Calculated properties

r2SCAN gives SiGe (P21/m) (+1% biaxial strain in the (001) plane) a harmonic mean of the directional hole effective masses of 0.153 m_0, a strain energy per atom of 2.608 meV per atom and a ⟨σ_∥⟩ (tension positive) of 1.929 GPa.
r2SCAN predicts that Ba3 O6 W1 (R3̄) (+0.8% (0001) biaxial strain) (remark: doubtful) has a harmonic mean of the directional hole effective masses of 4.159 m_0.
PBEsol predicts that Ga1 Lu3 O6 (R3) (remark: doubtful) has a harmonic mean of the directional hole effective masses of 2.362 m_0.
PBE gives O4 Rb1 Tc1 (I4₁/a) (at a pressure of 3 GPa) (remark: doubtful) a harmonic mean of the directional hole effective masses of 5.597 m_0.
PBEsol gives Cu2GaAlO4 (P-3m1) (remark: doubtful) a harmonic mean of the directional hole effective masses of 3.927 m_0.
PBEsol gives Ba3 Ge2 (P4₃2₁2) (at the lattice parameters of Ba₃Sn₂) (remark: doubtful: the gap is so narrow that the bands may be inverted) a harmonic mean of the directional hole effective masses of 0.745 m_0.
PBEsol gives CsNaF2 (P4/mmm) (remark: doubtful) a harmonic mean of the directional hole effective masses of 1.337 m_0.
r2SCAN gives TlO4Cl (F-43m) (+0.75% biaxial strain in the (110) plane) (remark: doubtful) a harmonic mean of the directional hole effective masses of 3.452 m_0.
PBE predicts that ordered Sn₀.₂Si₀.₈C (I4̄m2) (-0.75% (100) biaxial strain) (remark: doubtful) has a harmonic mean of the directional hole effective masses of 0.533 m_0.
PBEsol gives Ag2 Ca1 Ge1 O4 (I4̄2m) (+2.4% strain along the [100] axis, no transverse cell relaxation) (remark: doubtful) a harmonic mean of the directional hole effective masses of 2.318 m_0.
PBEsol gives O6 Sn1 Sr2 Zr1 (I4/m) (+1.5% (001) biaxial strain) (remark: doubtful) a harmonic mean of the directional hole effective masses of 2.180 m_0.
BLYP predicts that O6 Sc2 Sr1 Ti1 (R32) (remark: doubtful) has a harmonic mean of the directional hole effective masses of 1.760 m_0.